First-principles data

PET-OMAD-S (machine-learned potential) predicts that MoRh₃Zn₂(110) [#123] (film 6.0 angstroms in thickness) has a surface energy per unit area of 2.20 J/m^2.
PET-OMat-S (machine-learned potential) predicts that V₅Mo₂(100) [#12] (film 9.0 angstroms in thickness) has a surface energy per unit area of 2.87 J/m^2.
mBEEF predicts that the (010) surface of FrZnI3 [Cmc21] (14.7 Å film) (remark: doubtful: it includes the strain energy of another functional's geometry) has a surface energy per unit area of 0.07 J/m^2.
PET-OMat-S (machine-learned potential) gives the (311) facet of purple plague (AuAl₂) [#225] (film 5.4 angstroms in thickness) a surface energy per unit area of 1.28 J/m^2.
DFT (r2SCAN) predicts that ordered GeS₀.₅Te₀.₅(100) [#11] (film 5.8 angstroms in thickness) (remark: doubtful: the cell's symmetry or starting geometry may have kept it from a lower structure) has a surface energy per unit area of 0.12 J/m^2.
DFT (r2SCAN) gives ordered Mg₀.₂₅Cd₀.₅Zn₀.₂₅S(112̄0) [#160] (film 10.0 angstroms in thickness) a surface energy per unit area of 0.49 J/m^2.
optB88-vdW gives the (100) surface of HfO2 [P42/nmc] (3.6 Å film) (remark: doubtful: it includes the strain energy of another functional's geometry) a surface energy per unit area of 1.28 J/m^2.
HSEsol predicts that Ta₅W₆Mo(001) [#71] (film 20.3 angstroms in thickness) (remark: doubtful: it includes the strain energy of another functional's geometry) has a surface energy per unit area of 3.47 J/m^2.
DFT-PBEsol gives ordered In₀.₆Ga₀.₄P₀.₂As₀.₈(010) [#8] (film 8.3 angstroms in thickness) a surface energy per unit area of 0.59 J/m^2.
DFT-PBEsol predicts that the (100) surface of Ba2YTaO6 [I4/m] (5.9 Å film) has a surface energy per unit area of 1.01 J/m^2.
DFT-PBEsol gives Bi₂Pd(110) [#225] (film 11.9 angstroms in thickness) a surface energy per unit area of 0.63 J/m^2.
DFT (r2SCAN) gives Ti₃Cu₄Si₂(101̄0) [#189] (film 15.7 angstroms in thickness) a surface energy per unit area of 2.35 J/m^2.
PET-OMAD-S (machine-learned potential) gives ordered Mg₀.₄Cd₀.₆Te(100) [#5] (film 10.2 angstroms in thickness) a surface energy per unit area of 0.52 J/m^2.
SevenNet-l3i5 (machine-learned potential) predicts that the (110) surface of LaSc2Ni [P4/mmm] (11.4 Å film) has a surface energy per unit area of 0.57 J/m^2.
DFT-PBEsol predicts that SrY₂Te₄(110) [#63] (film 8.3 angstroms in thickness) has a surface energy per unit area of 0.49 J/m^2.
hybrid DFT (HSE06) predicts that the (100) surface of Ca2MoO5 [C2] (4.3 Å film) has a surface energy per unit area of 1.33 J/m^2.
DFT-PBEsol gives Mg₄Rh₃Cu(100) [#139] (film 8.7 angstroms in thickness) a surface energy per unit area of 1.54 J/m^2.
DFT-PBEsol predicts that RaAg₂SnSe₄(001) [#23] (film 8.5 angstroms in thickness) has a surface energy per unit area of 0.27 J/m^2.
DFT (r2SCAN) gives the (10-10) surface of Al5Si [P-62m] (16.9 Å film) a surface energy per unit area of 1.04 J/m^2.
DFT (r2SCAN) predicts that the (100) surface of Pd2PtSn2 [Cmc21] (8.6 Å film) has a surface energy per unit area of 1.23 J/m^2.
DFT (LDA) predicts that KAgF₆(112̄0) [#166] (film 7.7 angstroms in thickness) has a surface energy per unit area of 0.24 J/m^2.
MACE-MPA-0 (machine-learned potential) gives TaNbCo(110) [#69] (film 4.3 angstroms in thickness) a surface energy per unit area of 2.44 J/m^2.
vdW-DF-cx gives HfZrAg(110) [#123] (film 9.0 angstroms in thickness) (remark: doubtful: it includes the strain energy of another functional's geometry) a surface energy per unit area of 2.09 J/m^2.
r²SCAN+SOC gives the (11-20) surface of BaSrPd2P2 [P-3m1] (6.2 Å film) a surface energy per unit area of 0.99 J/m^2.